Crystal & Symmetry & Functional & Remark & Result \\
\hline
tetragonal intermetallic NbFe$_2$Al & P4/mmm, tetragonal & TPSS & - & density of states N(E) averaged over approximately E$_F$ ± 0.2 eV 0.511 states/eV per atom; mean Fermi velocity ⟨v$_F$⟩ 1.868 10⁵ m/s \\
rhombohedral VMn$_3$Te$_8$ (vanadium manganese telluride) & R-3m, rhombohedral & r2SCAN+rVV10 & - & atomic volume 27.0 Å3/atom \\
tetragonal UNiSb$_2$ (uranium nickel antimonide) & P4/nmm, tetragonal & DFT-PBEsol & not the ground state & atomic volume 20.6 Å3/atom \\
Li2CaMgCl6 & R3 & SevenNet-l3i5 (machine-learned potential) & - & atomic volume 22.1 Å3/atom \\